Formula & Space group & Case & Theory & Remark & Result \\
\hline
NaMg4(AsO4)3 & I-42d & - & r2SCAN meta-GGA & - & highest polar longitudinal frequency 909 cm-1 \\
cubic palladium diselenide & - & - & r2SCAN meta-GGA & - & electron phonon coupling lambda 0.84; three lowest branches share of lambda 16 %; superconducting temperature 5.7 K; superconducting temperature anisotropic 6.0 K; superconducting temperature by McMillan's formula 6.0 K; superconducting temperature by Allen and Dynes formula 6.2 K \\
O3-sodium chromite & - & - & r2SCAN+U & - & volume 10.2 Å³ per atom \\
BaWTeO$_5$F$_2$ & P2$_1$/c & electrons & HSE06 with spin–orbit coupling & - & Seebeck coefficient at 300 K (doping 1e+18 per cm³) -678 μV/K; Seebeck coefficient at 300 K (doping 1e+19 per cm³) -479 μV/K; Seebeck coefficient at 300 K (doping 1e+20 per cm³) -281 μV/K; Seebeck coefficient at 300 K (doping 1e+21 per cm³) -78 μV/K \\
CdO (cadmium oxide) & P3m1 & - & r2SCAN meta-GGA & - & rms displacement at 298 K (Cd, c) 0.136 Å; rms displacement at 298 K (Cd, perpendicular to c) 0.125 Å; rms displacement at 298 K (O, c) 0.133 Å; rms displacement at 298 K (O, perpendicular to c) 0.123 Å \\
LuVO3 & Pnma & - & r2SCAN+U & - & mean linear thermal expansion (1000 K) 9.2 ppm/K; mean linear thermal expansion (1300 K) 9.3 ppm/K \\
NiCoP$_4$O$_{12}$ (nickel cobalt cyclotetraphosphate) & C2/c & - & r2SCAN+U & without LO-TO splitting & highest zone-center phonon 1340 cm⁻¹ \\
Ca$_3$As$_2$ (calcium arsenide) & P-3m1 & - & HSE06 hybrid DFT & - & electronic permittivity 6.80; refractive index 2.61; birefringence 0.100; reflectance below the gap 0.199; electronic polarisability 22.0 Å³ per formula unit \\
Sr$_2$ZnBiSb & Cmc2$_1$ & - & r2SCAN and r2SCAN+rVV10 & - & electronic permittivity 11.8; ionic permittivity 6.57; refractive index 3.43; birefringence 0.109; reflectance below the gap 0.301; electronic polarisability 30.2 Å³ per formula unit \\
CrW$_2$Te$_2$Se$_4$ & Pc & at 300 K & r2SCAN+rVV10 & metallic, and in good metals electrons carry most of the heat; the lattice part leaves out scattering by electrons, so may be too high & lattice thermal conductivity (a) 1.2 W/(m K); lattice thermal conductivity (b) 32 W/(m K); lattice thermal conductivity (c) 32 W/(m K) \\
normal spinel Mg2SnO4 & Fd-3m & - & r2SCAN meta-GGA & - & electron Frohlich coupling 1.36; electron polaron binding 103 meV; electron polaron mass 0.40 m_e; hole Frohlich coupling 3.76; hole polaron binding 293 meV; hole polaron mass 7.2 m_e \\
(NH$_4$)$_2$S$_2$O$_8$ & P2$_1$/c & - & r2SCAN+rVV10 & - & rms displacement at 298 K (S, a) 0.126 Å; rms displacement at 298 K (S, b) 0.129 Å; rms displacement at 298 K (S, c) 0.116 Å; rms displacement at 298 K (O, a) 0.154 Å; rms displacement at 298 K (O, b) 0.162 Å; rms displacement at 298 K (O, c) 0.151 Å \\
C$_{14}$H$_{24}$Cl$_{12}$MnN$_8$Nb$_6$ & Fm-3m & - & HSE06 hybrid DFT & - & electronic permittivity 3.34; refractive index 1.83; birefringence 0.000; reflectance below the gap 0.086; electronic polarisability 94.9 Å³ per formula unit \\
RbNbO3 & P-1 & holes & HSE06 with spin–orbit coupling & - & Seebeck coefficient at 300 K (doping 1e+18 per cm³) 692 μV/K; Seebeck coefficient at 300 K (doping 1e+19 per cm³) 493 μV/K; Seebeck coefficient at 300 K (doping 1e+20 per cm³) 294 μV/K; Seebeck coefficient at 300 K (doping 1e+21 per cm³) 89 μV/K \\
BaCo(SeO$_3$)$_2$ & Pnma & - & r2SCAN+U & - & volume 15.1 Å³ per atom \\
PrPtSb & P6$_3$mc & - & r2SCAN meta-GGA & - & electron phonon coupling lambda 0.29; three lowest branches share of lambda 39 %; superconducting temperature without 4f moments 0.00 K; superconducting temperature anisotropic without 4f moments 0.00 K; Sommerfeld coefficient with phonon enhancement 2.3 mJ/(K² mol of formula units); states of both spins at Fermi level 0.26 per eV per atom \\